TASK predicts that the (010) surface of Cs2NH5 (Cm) (4.4 Å film) (remark: doubtful) has a theoretical band-gap energy of 3.14 eV.